{"compound": "amorphous InGaZnO4", "system": "Ga atom (bonded to 4 O; 3.46 Å from the defect) at an O vacancy (charge 0; the missing O was bonded to 1 In and 3 Zn; nearest metals Zn at 1.7 Å, Zn at 1.9 Å, In at 2.0 Å, Zn at 2.5 Å and Ga at 3.5 Å)", "method": "HSE06 on r²SCAN geometries", "remark": "such values missed their lab check; a learned potential made the glass; it may ionize in a larger cell", "⁷¹Ga C_Q [MHz]": 20.5}